Computed values

When Re diffusion in fcc Rh (bulk) is calculated with DFT (PBEsol) (remark: the same calculation in r2SCAN missed its lab check; not relaxed in its magnetic state), the energy difference between the substitutional Re–vacancy pair on Rh sites and the most stable state of Re there is 1.99 eV.